Calculated properties

r²SCAN gives the (010) surface of MoAlB MAB phase a specific surface energy of 1.96 J/m². r²SCAN gives the (001) surface of Ca4Bi2O (I4/mmm) a specific surface energy of 0.42 J/m². r²SCAN+rVV10 gives the (111) surface of NbMo₃ (Fm3̄m) a specific surface energy of 3.56 J/m². r²SCAN gives the (213̄0) surface of LiMg₆ (P6₃/m) a specific surface energy of 0.70 J/m². r²SCAN predicts that the (001) surface of tricalcium disilicate (Ima2) has a specific surface energy of 1.32 J/m². r²SCAN+rVV10 predicts that the (110) surface of stannite Cu₂HgGeTe₄ has a specific surface energy of 0.50 J/m². r²SCAN gives the (101̄4) surface of Ag₆Au₇ (R3̄m) a specific surface energy of 0.84 J/m². r²SCAN predicts that the (123̄2) surface of V₃Mo₃Si₂ (R32) has a specific surface energy of 2.99 J/m². r²SCAN predicts that the (114) surface of CsCuCdS₂ (I4̄m2) (remark: perhaps lowered by a distortion) has a specific surface energy of 0.25 J/m². r²SCAN predicts that the (101̄1) surface of Y₅Ge₃ (P6₃/mcm) has a specific surface energy of 1.35 J/m². r²SCAN predicts that the (110) surface of LGSe (Pna2₁) has a specific surface energy of 0.46 J/m². r²SCAN+rVV10 predicts that the (110) surface of defect chalcopyrite CdAl₂Te₄ (remark: may be polar) has a specific surface energy of 0.60 J/m². r²SCAN gives the (210) surface of Hg₄BeSe₅ (I4̄) a specific surface energy of 0.23 J/m². r²SCAN gives the (102) surface of NdTa3O9 (P21/m) a specific surface energy of 1.05 J/m². r²SCAN predicts that the (121) surface of calcium iridate (Pnma) has a specific surface energy of 1.53 J/m². r²SCAN predicts that the (011) surface of Nb5InC2 (Immm) has a specific surface energy of 2.03 J/m². r²SCAN gives the (110) surface of MnFe3Al4 (I4/mmm) a specific surface energy of 1.74 J/m². r²SCAN gives the (010) surface of Y₃ScS₆ (Pnnm) a specific surface energy of 0.84 J/m². r²SCAN gives the (110) surface of RbGeB₃O₇ (Pna2₁) a specific surface energy of 0.52 J/m². r²SCAN+rVV10 gives the (111) surface of stephanite (Ag₅SbS₄) a specific surface energy of 0.49 J/m². r²SCAN predicts that the (031) surface of Tc₃Fe₁₃ (Amm2) has a specific surface energy of 2.75 J/m². r²SCAN gives the (331) surface of PtAu7 (Fm-3m) a specific surface energy of 1.16 J/m². r²SCAN+rVV10 gives the (0001) surface of Bi₈Se₃ (R3̄m) a specific surface energy of 0.26 J/m². r²SCAN gives the (201) surface of Hg2Ge2AsP3 (C2) a specific surface energy of 0.55 J/m². r²SCAN gives the (02-21) surface of Sr3MgSi8 (R32) a specific surface energy of 0.75 J/m². r²SCAN gives the (001) surface of Ag₂CdZn₃Ga₂S₈ (P1) a specific surface energy of 0.44 J/m². r²SCAN gives the (110) surface of Ti₄MoRe₅ (P4/mmm) a specific surface energy of 3.10 J/m². r²SCAN predicts that the (010) surface of Ga3AlN4 (Cm) has a specific surface energy of 2.09 J/m². r²SCAN predicts that the (101̄) surface of monoclinic Sr₂ScSbO₆ has a specific surface energy of 1.50 J/m². r²SCAN+rVV10 predicts that the (100) surface of Mg₂CdS₃ (Fdd2) has a specific surface energy of 0.71 J/m². r²SCAN predicts that the (001) surface of La₂Ag₃Zn (Cm) has a specific surface energy of 0.83 J/m². r²SCAN predicts that the (100) surface of GaTa₃O₉ (Pmc2₁) (remark: may be polar) has a specific surface energy of 1.65 J/m².